Computed values

Compound & Space group & Case & Functional & Remark & Result \\
\hline
alpha-quartz SiO2 & P3221 & F on O's site next to F on O's site, charge 0, C1 symmetry & DFT (r2SCAN) & the structure may be metastable in r2SCAN & length of the shortest F–Si bond at the defect center 1.573 Å; 2nd shortest F–Si bond length at the defect 1.598 Å; total spin magnetic moment 0 μ_B \\
OH/H-terminated Si(100)-(2×1) (one of each per dimer, all OH on the same side of the dimer row) & - & F atom (bonded to Si of the surface) of reacted hexafluorobutadiene (split into C4F5 (on Si) and F (on Si)), 0.85 nm⁻² coverage & r2SCAN+rVV10 & other products may be lower & bond length between adsorbate F and surface Si 1.61 Å; height relative to the topmost heavy atom of the surface before adsorption -0.6 Å \\
bare (10-10) β-Si$_{3}$N$_{4}$ & - & F atom (bonded to Si of the surface) of reacted HF (split into F (on Si) and H (on N)), 0.76 nm⁻² coverage & r2SCAN+rVV10 & other products may be lower & bond length between adsorbate F and surface Si 1.58 Å; height relative to the topmost heavy atom of the surface before adsorption 2.0 Å \\
amorphous Al$_{2}$O$_{3}$ with 7.2 F atoms/nm² & - & F atom (bonded to Si) of intact adsorbed SiF4, 0.90 nm⁻² coverage & r2SCAN+rVV10 & one small patch, and a learned potential made the glass; the surface is metastable, as it has a lower form; at best metastable, as a reacted form is lower; a bond of the surface opens & F-Si bond distance 1.57 Å; height relative to the topmost heavy atom of the surface before adsorption 0.1 Å \\
4H-silicon carbide & - & N-F pair (N$_{\mathrm{C}}$–F$_{\mathrm{C}}$), polytype 4H, defect charge 0, local symmetry C1 & PBEsol at r2SCAN's lattice & - & length of the shortest F–Si bond at the defect center 1.663 Å; ⟨d(N–Si)⟩ over 3 Si neighbors of the defect N 1.776 Å \\
adsorbate-free Mo (110) facet & - & F atom (bonded to Si, and to Mo of the surface; one of 3 alike) of intact adsorbed SiF4, 0.89 nm⁻² coverage & r2SCAN+rVV10 & at best metastable, as a reacted form is lower & F-Si bond distance 1.73 Å; bond length between adsorbate F and surface Mo 2.19 Å; height relative to the topmost heavy atom of the surface before adsorption 2.2 Å \\
zircon-type hafnium silicate & - & substitutional F impurity at the O site (F$_{\mathrm{O}}$), Cs-symmetric defect, net charge +1 & RPBE at r2SCAN's lattice & - & F–Si bond length at the defect 1.685 Å \\